Simulation summary

According to DFT (r2SCAN), TiTaCo intermetallic (Fmmm) has a closest Co–Co contact distance of 2.52 Å, a shortest Ti–Co bond length of 2.55 Å and a shortest Ta–Co bond length of 2.57 Å.
At the r²SCAN+rVV10 shifted to the HSE06 gap level, C3H8ON2 (Fdd2) shows a zero-frequency electronic refractive index of 1.55, an ε$_{inf}$ of 2.41, a refractive index at 589 nm of 1.57, a Δn(λ → ∞) of 0.089, a refractive-index anisotropy at 589 nm of 0.092 and an Abbe number of 54.
According to DFT (r2SCAN), MnPtAu$_{2}$ intermetallic (I4/mmm) has an average Bader volume per Mn atom of 10.7 Å3, an average Bader volume per Pt atom of 17.9 Å3 and an average Bader volume per Au atom of 18.4 Å3.
At the DFT (r2SCAN) level, SmAlGe (samarium aluminum germanide) (I4$_{1}$md) shows a shear modulus μ of 58.4 GPa, a Young's modulus of 143 GPa, a Poisson coefficient of 0.22, a density ρ of 6.41 g cm⁻³, a bulk modulus under hydrostatic loading of 84.3 GPa and an A$_{U}$ of 0.18.